compound & space group & system & theory & result \\
\hline
LiZnF$_{3}$ & Pnma & - & PBE0@PBE & calculated direct band gap 7.512 eV \\
Nb$_{2}$S$_{5}$ & I4/mmm & - & SevenNet-0 (machine-learned potential) & bulk modulus B$_{0}$ 68 GPa \\
Fe$_{2}$CoNi & Pmm2 & - & PET-OMat-S (machine-learned potential) & min. optical phonon freq. at Γ (imag. as negative) 30.49 cm⁻¹ \\
PbGe$_{7}$ & Pmm2 & shear strain of +3% between the [100] and [010] directions & GFN1-xTB (tight binding) & mean density of states in a window of roughly ±0.2 eV centred on E$_{F}$ 0.053 states/eV per atom; total energy per atom referenced to zero strain 1.607 meV atom⁻¹; shear stress 0.646 GPa \\